Calculated properties

crystal  symmetry  system  theory  remark  result  expt.
BiCoSnO5  C2/c  -  r2SCAN+U  has imaginary modes; without LO-TO splitting  highest phonon wavenumber at q = 0 (without LO–TO splitting) 751 cm⁻¹  -
TeZn  P6₄22  T = 300 K  r2SCAN+rVV10  -  phonon thermal conductivity in the a direction inside one 100 nm grain 2.3 W/mK; κL along b in a single 100 nm grain 2.3 W/mK; phonon thermal conductivity in the c direction inside one 100 nm grain 3.0 W/mK  -
B₂₄CMg₂  P-4n2  conduction electrons  r2SCAN + SOC  -  max. power factor/τ (T = 300 K) 6.2 ×10¹⁰ W/(m K² s); max. power factor/τ (T = 600 K) 22 ×10¹⁰ W/(m K² s); max. power factor/τ (T = 900 K) 41 ×10¹⁰ W/(m K² s)  -
EuO₄Ta  C2/c  -  DFT-r2SCAN  -  high-frequency edge of the phonon DOS 820 cm⁻¹; highest LO phonon frequency at Γ 820 cm⁻¹; mean phonon frequency 349 cm⁻¹; Debye temperature θD from the average phonon frequency 670 K; width of the largest phonon bandgap 0 cm⁻¹; ZPVE 65.0 meV per atom  -
NaLi2AsO4  Pmn21  at 600 K  DFT-r2SCAN  -  a-axis phonon thermal conductivity κph 4.0 W/mK; b-direction phonon thermal conductivity kph 2.2 W/mK; phonon thermal conductivity parallel to c 2.6 W/mK  -
Ba2AlH7  C2/c  -  DFT-r2SCAN  -  static εr 11.0  -
Sr2ScGaS5  Cmc21  holes  r2SCAN + SOC  -  thermopower S with 1e+18 carriers/cm³ at 300 K 572 μV/K; thermopower S with 1e+19 carriers/cm³ at 300 K 376 μV/K; thermopower S with 1e+20 carriers/cm³ at 300 K 197 μV/K; thermopower S with 1e+21 carriers/cm³ at 300 K 70 μV/K  -
BO₄Ta  I4₁/amd  conduction electrons  r2SCAN + SOC  -  thermopower S with 1e+18 carriers/cm³ at 300 K -796 μV/K; thermopower S with 1e+19 carriers/cm³ at 300 K -598 μV/K; thermopower S with 1e+20 carriers/cm³ at 300 K -400 μV/K; thermopower S with 1e+21 carriers/cm³ at 300 K -203 μV/K  -
BaBi₂S₆Sn  R3  -  r2SCAN+rVV10 and r2SCAN  -  mean energy of the longitudinal polar phonons 29 meV  -
Mg₂N₄TiZr  P2/m  -  DFT-HSE06  -  electronic part of the relative permittivity (εel) 7.97; refractive index 2.82; linear birefringence 0.502; normal-incidence reflectance below the band gap 0.227; electronic dipole polarizability 14.2 Å³ per formula unit  -
HgNa₄P₂  R-3m  -  r2SCAN+rVV10  -  vibrational free energy at 50 K 28 meV per atom; vibrational free energy at 100 K 24 meV per atom; vibrational free energy at 200 K 2 meV per atom; vibrational free energy at 298 K -31 meV per atom; vibrational free energy at 600 K -174 meV per atom; vibrational free energy at 1000 K -423 meV per atom  -
Ba2NbWO6  Fm-3m  -  r2SCAN+U and HSE06  -  electronic part of the relative permittivity (εel) 8.98; lattice contribution to the permittivity ε_latt 15.2; refractive index 3.00; linear birefringence 0.000; normal-incidence reflectance below the band gap 0.250; electronic dipole polarizability 24.1 Å³ per formula unit  -
NiO₄SnZn  Imma  T = 300 K  r2SCAN+U  -  cubic anharmonic force as a percentage of the harmonic force at classical thermal displacements 16; four-phonon percentage of the total scattering rate of heat-carrying phonons 4; off-diagonal contribution to lattice thermal conductivity in percent 1  -
Eu(OH)I  C2/m  -  DFT-r2SCAN  -  average self-force constant of Eu 99 N/m; average self-force constant of O 337 N/m; average self-force constant of H 275 N/m; average self-force constant of I 38 N/m  -
PbSb₂Te₄  R-3m  conduction electrons  r2SCAN + SOC  The undoped crystal's own electrons and holes change the coefficient by 10 μV/K or more up to 10¹⁸ per cm³ at 300 K, up to 10¹⁹ at 600 K and up to 10²⁰ at 900 K, and the second set's often at heavier doping and lower temperature too. Those values, of which some even have their sign reversed, hang on the gap, and on giving electrons and holes the same relaxation time. r2SCAN usually makes a gap too narrow. HSE06 gives these bands a gap of 0.12 eV  thermopower S with 1e+18 carriers/cm³ at 600 K -19 μV/K; thermopower S with 1e+19 carriers/cm³ at 600 K -136 μV/K; thermopower S with 1e+20 carriers/cm³ at 600 K -99 μV/K  -
Fe₁₂O₁₃  P1  T = 600 K  r2SCAN+U  -  median MFP of heat-carrying phonons 14 nm; median phonon group velocity (heat-carrying modes) 3.2 km s⁻¹; κ-weighted median phonon relaxation time 3.4 ps  -
BiNa₃O₄  P2/c  T = 600 K  DFT-r2SCAN  -  phonon thermal conductivity in the a direction inside one 100 nm grain 1.4 W/mK; κL along b in a single 100 nm grain 1.1 W/mK; phonon thermal conductivity in the c direction inside one 100 nm grain 1.6 W/mK  -
B₃F₁₂La  P6₃/m  -  DFT-r2SCAN  -  mean energy of the longitudinal polar phonons 54 meV  -
BaOTeZn  P6₃mc  -  r2SCAN+rVV10  -  formation enthalpy -1.85 eV/atom  -
AgPd₂Zn  P4/mmm  -  DFT-r2SCAN  -  maximum phonon energy 28 meV  -
Cl₄MgNa₂  Pbam  -  DFT-r2SCAN  -  square root of the per-axis mean-square displacement (MSD) of Na at 298 K 0.162 Å; square root of the per-axis mean-square displacement (MSD) of Mg at 298 K 0.121 Å; square root of the per-axis mean-square displacement (MSD) of Cl at 298 K 0.127 Å  -
GeS  P3m1  T = 300 K  r2SCAN+rVV10  -  phonon thermal conductivity 10 W/mK; κ_lat without phonon-isotope scattering 11 W/mK; lattice thermal conductivity including grain-boundary scattering (100 nm grains) 6.6 W/mK; lattice thermal diffusivity 6.3 mm²/s; isochoric volumetric heat capacity 1.60 MJ/(m³ K); Cv-weighted anharmonic phonon linewidth as % of frequency 1.6  GeS (Pnma): thermal conductivity 2 W/(m K) (single crystal, 298 K, approximate)
N₂OSi₂  Cmc2₁  p-type carriers  PBEsol on HSE06 bands  -  conductivity effective mass along a at 300 K 2.6 mₑ; m*_cond ∥ b at T = 300 K 2.0 mₑ; transport effective mass in the c direction at 300 K 5.0 mₑ  -
Br₄NbOTl  C2  -  r2SCAN+rVV10 and r2SCAN  signs depend on the cell's orientation  piezoelectric modulus e34 0.15 C/m2; piezoelectric modulus e36 -0.03 C/m2  -